Simulation summary

[r2SCAN on r2SCAN+rVV10 geometries] amorphous HfO2 with 6.7 F per nm², Al atom (bonded to 3 C, and to O of the surface) of intact adsorbed AlEt3, coverage 0.84 per nm² (remark: one small patch, and a learned potential made the glass; the surface is metastable, as it has a lower form): Bader effective charge of aluminum in the ground state = 2.29 e, Bader charge on Al in the core-hole state, including the charge of the hole = 2.32 e, change in adsorbate Bader electron population from the ground state to the core-hole state (overestimates electron transfer) = 0.22
[r2SCAN on r2SCAN+rVV10 geometries] bare NiSi(010), in the setting Pnma, whose b is the shortest axis, Al atom (bonded to C and 2 Cl, and to Si of the surface) of intact adsorbed AlMeCl2, coverage 0.89 per nm² (remark: the thin slab distorts; the surface is metastable, as it has a lower form; at best metastable, as a reacted form is lower): Bader effective charge of aluminum in the ground state = 2.17 e, Bader charge on Al in the core-hole state, including the charge of the hole = 1.46 e, change in adsorbate Bader electron population from the ground state to the core-hole state (overestimates electron transfer) = 1.36
[r2SCAN] wurtzite GaN, Al-Cd pair (Al_Ga–Cd_Ga), charge -1, atom: Al with 4 N at 1.84 to 1.91 Å, part of the defect: ground-state partial charge on aluminum from Bader analysis = 2.41 e
[r2SCAN on r2SCAN+rVV10 geometries] silanol-terminated SiO₂ (α-cristobalite, (101) face) with 4.9 single ≡Si–OH sites per nm², Al atom (in CH3AlClO3; bonded to C and Cl, and to 2 O of the surface) of the adsorbed product of the step O-AlMeCl* + O3 → O-AlCl(CH2-OOOH)* (earlier: AlMe2Cl monomer binds at O-H and loses Me as CH4), coverage 0.61 per nm² (remark: the product may have lower forms): Bader effective charge of aluminum in the ground state = 2.41 e, Bader charge on Al in the core-hole state, including the charge of the hole = 2.67 e, change in adsorbate Bader electron population from the ground state to the core-hole state (overestimates electron transfer) = 0.25
[r2SCAN] alpha-Al₂O₃ [#167], Ga-vacancy pair (Ga_Al–v_O), charge -2: Al Bader charge averaged over 2 atoms of the type with the higher signed value among 2 types 2.8 Å from the defect center = 2.52 e, q_Bader(Al) for one atom 3.0 Å from the defect center = 2.49 e, mean QTAIM charge q(O) of 2 atoms 3.1 Å from the centre of the defect = -1.69 e, q_Bader(Al) for one atom 3.1 Å from the defect center = 2.52 e, mean QTAIM charge q(O) of 2 atoms 3.2 Å from the centre of the defect = -1.69 e, q_Bader(Al) for one atom 3.9 Å from the defect center = 2.51 e
[r2SCAN on r2SCAN+rVV10 geometries] pristine β-Ga₂O₃(010), Al atom (in AlCl2; bonded to 2 Cl, and to 2 O of the surface) of reacted AlCl3 (split into AlCl2 (on Ga and O) and Cl (on Ga)), coverage 0.73 per nm² (remark: the surface is metastable, as it has a lower form; other products may be lower): Bader effective charge of aluminum in the ground state = 2.43 e, Bader charge on Al in the core-hole state, including the charge of the hole = 2.74 e, change in adsorbate Bader electron population from the ground state to the core-hole state (overestimates electron transfer) = 0.30
[r2SCAN on r2SCAN+rVV10 geometries] AlN(0001) with a 3:4 ratio of adsorbed F to top-layer Al, surface Al atom (bonded to 3 N, and to Cl of the adsorbate; 1.7 Å below the adsorbate-free surface's top heavy atom; one of 3 alike) beside intact adsorbed SiCl4, coverage 1.00 per nm² (remark: the slab has an unscreened polarization field; at best metastable, as a reacted form is lower; a bond of the surface opens): Bader effective charge of aluminum in the ground state = 2.39 e, Bader charge on Al in the core-hole state, including the charge of the hole = 2.61 e, range of initial-state Al 2p3/2 core-level shifts among like atoms (max − min) = 0.09 eV